amorphous InGaZnO₄ with a low mass density of 4.75 g cm⁻³, O atom (bonded to 1 In, 1 Ga and 1 Zn; 2.79 Å from the defect) at an O vacancy holding one H (charge +1; as H on metal; the missing O was bonded to 2 In and 1 Ga; nearest metals Ga at 1.8 Å, In at 2.3 Å, In at 2.7 Å, Zn at 3.2 Å and In at 3.5 Å); LAK on r2SCAN geometries (remark: such values missed their lab check; a learned potential made the glass); ¹⁷O C_Q 5.19 MHz